SiC (space group P63mc), Ni on Si's site at the C core of the basal 90° Shockley partial, 4H polytype, Burgers vector 1/3⟨1-100⟩, line along ⟨11-20⟩, glide plane (0001), core structure: glide set, with the double-period reconstruction, one defect per 12.3 Å of line
functional: DFT (r2SCAN)
distance from Ni to its nearest atom (in the bulk, charge -1): 1.97 Å
Löwdin charge of Ni (in the bulk, charge -1): 1.12 e
Hirshfeld moment of Ni (in the bulk, charge -1): 1.58 μB